Q: What does r²SCAN give for an Al(B) center (site 5 of 5) in kurgantaite SrCaH₂B₅O₁₀Cl (1 out of 10)?
A: The ΔE_sub is -0.22 eV.

Q: What does r²SCAN give for a P(Te) center in ScPd₅Te (No. 123) (1 out of 4)?
A: The ΔE_sub is -0.48 eV.

Task: estimate the GGA-PBEsol result for a Co(P) center (site 1 of 5) in beryllium diphosphide (No. 15) (1 out of 48).
Answer: ΔE_sub 2.44 eV

Task: estimate the GGA-PBEsol result for an As(Se) center in zinc gallium selenide (No. 111) (1 out of 16).
Answer: ΔE_sub 1.67 eV

Q: What does optPBE-vdW give for an Al(In) center (site 1 of 2) in In₃Te₄ (No. 166) (1 out of 12)?
A: The ΔE_sub is -0.08 eV.

Q: What does HSE give for a Ni(Ga) center in Ta₂GaC MAX phase (No. 194) (1 out of 8) (remark: doubtful)?
A: The ΔE_sub is 0.99 eV.

Task: estimate the GGA-PBEsol result for C substituting for P in LaPd4P2 (P42/mnm) (1 in 8).
Answer: ΔE_sub 3.96 eV

Task: estimate the PET-OMAD-S (machine-learned potential) result for a Sb(As) center (next to 4 Ga) in In₃Ga₅As₈ (No. 42) (1 out of 16).
Answer: ΔE_sub 0.42 eV

Q: What does HSE give for an Ag(Pd) center (4-fold site) in Y₂Pd₃ZnSi₄ (No. 115) (1 out of 12)?
A: The ΔE_sub is 1.68 eV.

Task: estimate the HSE result for a Ga(Cd) center (next to 1 S and 3 Se) in MgCd₅S₂Se₄ (No. 146) (1 out of 10) (remark: doubtful: it includes the strain energy of another functional's geometry).
Answer: ΔE_sub 1.34 eV

Task: estimate the GGA-PBEsol result for a Mg(Si) center (site 4 of 5) in 15R-silicon carbide (No. 160) (1 out of 35).
Answer: ΔE_sub 4.61 eV

Task: estimate the SevenNet-0 (machine-learned potential) result for a Te(Se) center (site 1 of 2) in Cd₄SSe₃ (No. 31) (1 out of 12).
Answer: ΔE_sub 0.37 eV

Task: estimate the r²SCAN result for a Sb(Ge) center in CaAu₂Ge₂ (No. 139) (1 out of 10).
Answer: ΔE_sub 0.02 eV

Q: What does PET-OMat-S (machine-learned potential) give for a S(Se) center (site 1 of 3) in Cd₄Se₃Te (No. 7) (1 out of 12)?
A: The ΔE_sub is 0.02 eV.

Task: estimate the r²SCAN result for a Mn(Ni) center in PdNiGe (No. 129) (1 out of 8).
Answer: ΔE_sub 0.88 eV

Task: estimate the r2SCAN+D3(BJ) result for a S(Se) center (site 3 of 4) in TaMo₃Se₈ (No. 25) (1 out of 16) (remark: doubtful: the cells may differ in a second way, such as a distortion that only some of them made, so their differences needn't come from the stated change).
Answer: ΔE_sub -0.44 eV

Task: estimate the HSE result for Se substituting for Ge in Zr3GeO8 (I-42m) (1 in 4).
Answer: ΔE_sub 5.07 eV

Task: estimate the r2SCAN+rVV10 result for a Mn(Co) center in Fe₂CoNi₉ (No. 123) (1 out of 4).
Answer: ΔE_sub -1.07 eV

Q: What does SevenNet-0 (machine-learned potential) give for a Co(Ni) center (12-fold site) in TiNi₁₂ (No. 139) (1 out of 24)?
A: The ΔE_sub is 0.16 eV.

Task: estimate the GGA-PBEsol result for a Cd(In) center (site 2 of 2) in IrIn₈O₈ (No. 139) (1 out of 16) (remark: doubtful).
Answer: ΔE_sub 1.56 eV

Task: estimate the rev-vdW-DF2 result for a Sn(Ti) center (site 1 of 2) in HfTi₂NbN₄ (No. 99) (1 out of 8) (remark: doubtful: it includes the strain energy of another functional's geometry).
Answer: ΔE_sub 7.44 eV

Task: estimate the MACE-MPA-0 (machine-learned potential) result for an Y(In) center in L12 Pt₃In (1 out of 8).
Answer: ΔE_sub -2.35 eV

Task: estimate the GGA-PBEsol result for a Hg(Au) center (site 3 of 4) in Pd₃Au₈ (No. 12) (1 out of 24).
Answer: ΔE_sub -0.16 eV

Task: estimate the r²SCAN result for an Au(Zn) center (site 3 of 3) in Ca₂PdZn₄Si₃ (No. 115) (1 out of 12).
Answer: ΔE_sub -0.32 eV